DFT results

tetragonal Ru₈Cu in I4/mmm | GGA-PBEsol | volume per atom: 13.2 A^3/atom